NbTaCr2C4 (11-20) (space group R-3m) (6.1 Å slab) was studied in DFT (PBEsol), where its surface energy equals 3.11 J/m².
Within rev-vdW-DF2, the (110) surface of Nb4VIr5 (space group P4/mmm) (4.0 Å film) (remark: doubtful) is found to have a density of states within about 0.2 eV of the Fermi level of 1.174 states/eV per atom.
Within TASK, a Pd atom occupying a Zn lattice site in kesterite-type SnZnCu2S4 (1 out of 4) (remark: doubtful: the moment doesn't fit the electron count, so bands are partly filled on this k-mesh) is found to have a net spin moment of the cell of 0.590 μB and a largest spin moment on one atom of 0.198 μB.
Within hybrid DFT (HSE06), a neutral As vacancy (site 1 of 3) in Ca2Pt3CuAs4 (space group P-4m2) (30-atom cell, from the pure elements) (remark: doubtful: it includes the strain energy of another functional's geometry) is found to have a defect formation energy of 0.82 eV.
An In atom occupying a Pd lattice site in NiPdGe (space group P4/nmm) (12.5% In substitution) was studied in DFT (PBEsol), where its density of states within about 0.4 eV of the Fermi level equals 0.398 states/eV per atom.
PtPdGe (space group I-4m2) was studied in DFT (PBEsol) (remark: without LO-TO splitting), where its top optical phonon equals 231 cm⁻¹.
Within DD-r2SCANH, LiH2SeI (space group Pmma) is found to have a computed widest gap near the Fermi level of 5.287 eV and a computed gap between filled and empty levels of 5.287 eV.
AlCuNiNb (110) (space group F-43m) (6.3 Å slab) was studied in MGGAC, where its work function equals 4.67 eV.